Simulation summary

Crystal & Case & Theory & Remark & Phonon thermal conductivity at 300 K with defect-induced force-constant changes but no mass difference [W/mK] \\
\hline
3C-SiC & scandium-for-carbon substitution (Sc$_{C}$), charge +3, Sc relaxed off the site, like an interstitial beside a vacancy, no free-carrier scattering, 1e20 defects/cm³ & HSE06 (partly with r2SCAN force constants) + T-matrix and Boltzmann transport & the same calculation in r2SCAN missed its lab check on dopants that give free carriers; the defect's scattering is probably a little low; from a small supercell, whose images affect the defect strongly; rough, as an atom is too loosely held to be harmonic & 158 \\